DFT results

When BaPtPb3 (space group I4mm) is calculated with DFT (LDA), the cell volume per atom is 28.4 Å³/atom.

We ran DFT-PBEsol on Sr2TeSeV4O16 (space group C2/m) (+1% uniaxial strain along [100]) and found that its strain-induced change in total energy is 0.118 meV atom⁻¹ and its stress along the uniaxial loading direction (positive for tension) is 0.552 GPa.

We ran DFT-PBEsol on Ni5Cu3 (space group R-3m) and found that its N(E) within ~0.2 eV of E_F is 1.167 states/eV per atom, its largest on-site spin moment is 0.387 μB, its MAE (positive for easy axis) is 0.002 meV atom⁻¹, its MAE density (easy axis if positive) is 0.036 MJ/m³ and its orbital contribution to the magnetic moment of the most magnetic element is 0.034 μB.

When La4O3 (space group I4/mmm) (-1% (001) biaxial strain) is calculated with DFT-r2SCAN, the a-axis length is 5.077 Å, the unit-cell edge length c is 10.66 Å, the volumetric mass density is 7.295 g/cm³, the mean nearest-neighbor separation is 2.540 Å, the distance from lanthanum to the closest atom in its first coordination shell is 2.539 Å and the first-shell La bond distance (max.) is 2.665 Å.

We ran DFT-PBEsol on LaAuS2 (space group Pc) (remark: without LO-TO splitting) and found that its highest optical phonon frequency at Γ is 380 cm^-1.

When Pd is calculated with PBEsol+DMFT, the largest paramagnetic-state d-shell local moment at long times is 0.133 μB, the maximum instantaneous local moment of a d shell is 0.735 μB and the quasiparticle mass renormalization is 1.288.

We ran TM on CoPd7 (space group Fm-3m) (constrained to the CoFe7 lattice) and found that its net spin moment is 0.47 μB per atom.

When C4H2N10O7 (space group Pc) (under an applied pressure of 6 GPa) is calculated with DFT (LDA) (remark: doubtful), the conduction-band effective mass is 3.32 mₑ.

We ran PET-OMat-S (machine-learned potential) on TaWMo2Co12 (space group P-6m2) and found that its c44 is 110.7 GPa, its polycrystalline Poisson's ratio ν (Hill average) is 0.274, its longitudinal sound velocity v_l (polycrystalline) is 5.954 km s⁻¹, its transverse sound velocity v_t of the polycrystalline aggregate is 3.324 km s⁻¹ and its θ_D^el is 486.7 K.

When Cr8Ta (space group I4/mmm) is calculated with MACE-MPA-0 (machine-learned potential), the bulk modulus B_0 is 226 GPa.

When Pu3Sn (space group P4mm) ((100) biaxial strain, ε_∥ = +1.5%, ε_⊥ = 0) is calculated with DFT-PBEsol, the net spin moment is 0.00 μB per atom.

We ran rVV10 on C4MnNS5 (space group C2/c) (under an applied pressure of 4 GPa) and found that its a-axis length is 12.05 Å, its cell parameter along the b axis is 6.720 Å, its unit-cell edge length c is 10.35 Å, its volumetric mass density is 2.333 g/cm³, its mean nearest-neighbor separation is 1.561 Å and its distance from manganese to the closest atom in its first coordination shell is 1.698 Å.

When Ca2GdIr (space group Cmcm) is calculated with DFT-PBEsol, the cell volume per atom is 28.4 Å³/atom.

We ran LDA+U on KGeVCl6 (space group C2) (magnetic ordering: 90° spiral) and found that its net spin moment is 0.00 μB per atom.

We ran LAK on Li4SrAs2 (space group R-3m) and found that its cell volume per atom is 19.5 Å³/atom.

When SrMg5Sn2O (space group Cm) is calculated with DFT-r2SCAN, the cell volume per atom is 21.5 Å³/atom.